Calculated properties

PBE run on In3Ga2Sb5 (#160) (remark: doubtful) finished: density of states within about 0.2 eV of the Fermi level = 0.029 states/eV per atom